Calculated properties

| Crystal | Case | Theory | Remark | E_B(Zn 2p) − ⟨E_B(Zn 2p, defect-free film)⟩ [eV] |
|---|---|---|---|---|
| amorphous oxide of Ga and Zn in the atomic ratio 1:1 | Zn atom (neighbours O at 1.90, 2.03, 2.04 and 2.05 Å; nearest metal Zn at 2.79 Å; 3.89 Å from the defect) at interstitial H (charge +1; as a hydroxyl; nearest metals Ga at 2.4 Å, Zn at 2.6 Å, Ga at 3.2 Å, Zn at 3.4 Å and Zn at 3.6 Å) | LAK ΔSCF on r²SCAN geometries | not checked against measurements; a learned potential made the glass; includes a lasting rearrangement of the glass; without the cell's charged background, about 0.2 eV higher per unit of positive charge | 0.02 |